First-principles data

CrIr3 (space group Pm-3m) by r²SCAN+rVV10 => net magnetic moment μ 0.3 μ_B/atom
MoRh2(100) (space group Pnma), 7.1 Å film by r²SCAN+D3(BJ) => surface energy σ 3.3 J/m2
CdHgTe2 (space group Pnma), (001) surface, 12.0 Å film by DFT-PBEsol => conduction band minimum below the vacuum level 4.0 eV
AgZn4(001) (space group C2/m), 11.6 Å film by DFT (LDA) => work function Φ 4.0 eV
Y2SSe2 (space group Cmcm) by HSEsol => computed largest eigenvalue gap in the neighborhood of the Fermi level 1.237 eV, computed energy gap between occupied and unoccupied states 1.237 eV
Fe2Pd5 (space group P-1), Al dopant on a Fe site, 1 in 8 by MACE-MPA-0 (machine-learned potential) => substitutional energy -1.9 eV
Zr8Al2C3N3 (space group P-3m1), neutral Al vacancy, 48-atom cell by vdW-DF-C09 => density of states within about 0.4 eV of the Fermi energy 0.358 states/eV per atom
VFe4Pt5 (space group P4/mmm) by HISS => net magnetic moment μ 1.4 μ_B/atom
MgCdCoAs2O8 (space group P1) by DFT-PBEsol => largest on-site spin moment 2.571 μB
Al4TiGeO10 (space group Amm2), neutral Ti-on-Al antisite defect (site 2 of 2), 48-atom cell by LDA+U => net magnetic moment of the simulation cell (spin only) 0.999 μB, largest on-site spin moment 0.824 μB
Ta2W2Mo3P7 (space group P3m1), neutral native Ta interstitial, 56-atom cell by DFT-PBEsol => density of states within about 0.4 eV of the Fermi energy 0.399 states/eV per atom
CaZnOS(11-20) (space group P63mc), 3.7 Å film by r²SCAN+D3(BJ)-ATM => IP 5.7 eV
ZnGaNO (space group Pca21) by DFT-HSE06 => computed largest eigenvalue gap in the neighborhood of the Fermi level 2.697 eV, computed energy gap between occupied and unoccupied states 2.697 eV
Ge4SSe3 (space group P21/m), neutral S-on-Se antisite defect (site 2 of 3), 32-atom cell, from the pure elements by rMS-RPBEl (remark: doubtful: it includes the strain energy of another functional's geometry) => E_form -0.1 eV
CrAs2 (space group Cmc21), (010) surface, 5.7 Å film by PBEsol+DMFT => largest paramagnetic-state d-shell local moment at long times 2.911 μB, maximum short-time (τ = 0) d-shell moment 3.308 μB
YPdBC (space group P4/nmm), (100) surface, 11.1 Å film by DFT-PBEsol => surface energy σ 2.0 J/m2